Simulation summary

crystal	theory	remark	Q_B(Cr) at q = 0 [e]	d_min(H–Se) in charge state 0 [angstrom]	h_H above the outer atomic plane (q = 0) [angstrom]	Q_B(H) at q = 0 [e]	d_min(Cr–Se) in charge state -1 [angstrom]	Q_B(Cr) at q = -1 [e]
free-standing 2H-MoSe₂ ML with Cr at one Mo site and an H atom adsorbed beside it	HSE06	the same atoms are lower as another defect; such sites, shapes and spins missed their lab check	1.06	1.49	1.17	-0.08	2.40	1.08